formula & space group & system & functional & formation enthalpy [eV] \\
\hline
CdZn3O4 & P3m1 & neutral O vacancy (site 1 of 4), 32-atom cell, from the pure elements & GGA-PBEsol & 3.44 \\